Computed values

Formula & Symmetry & Method & Remark & Result \\
\hline
LuNiO3 & Pnma & r2SCAN & - & computed direct gap E$_{g}$^dir 0.40 eV \\
PbPr2Ge2S8 & Cc & HSE06 & 4f levels left out & computed direct gap E$_{g}$^dir 3.07 eV; computed E$_{g}$ (with SOC) 2.81 eV \\
Sr4FePtO8 & Cmmm & HSE06 & - & computed direct gap E$_{g}$^dir 0.93 eV; D$_{calc}$ 6.40 g/cm³; energy relative to competing phases 19 meV/atom \\
monoclinic potassium chromium trifluoride & - & r2SCAN+U & - & computed direct gap E$_{g}$^dir 2.10 eV \\
Cu$_{4}$S$_{4}$Ti & I$\bar{4}$2m, no. 121 & HSE06 & - & computed direct gap E$_{g}$^dir 2.77 eV \\
PKU-5 (Al4B6O15) & - & HSE06 & - & computed direct gap E$_{g}$^dir 7.94 eV \\
Ruddlesden-Popper Al$_{2}$La$_{2}$O$_{7}$Sr & I4/mmm, no. 139 & HSE06 & - & computed direct gap E$_{g}$^dir 4.65 eV \\
BaMg$_{2}$P$_{2}$ & P$\bar{3}$m1, no. 164 & HSE06 & - & computed direct gap E$_{g}$^dir 2.50 eV \\